Computed values

| crystal | space group | system | theory | remark | distance between K and its nearest neighbor Se in the +3 charge state [Å] | off-center distance of the K dopant, charge state +3 [Å] | distance between K and its nearest neighbor Se in the +1 charge state [Å] | off-center distance of the K dopant, charge state +1 [Å] | distance between K and its nearest neighbor Se in the 0 charge state [Å] | off-center distance of the K dopant, charge state 0 [Å] |
|---|---|---|---|---|---|---|---|---|---|---|
| MgSe4Zn3 | #215 | K-on-Zn substitution, atomically ordered alloy | HSE06 | this charge state isn't settled | 2.96 | 1.46 | 2.92 | 1.79 | 2.93 | 0.45 |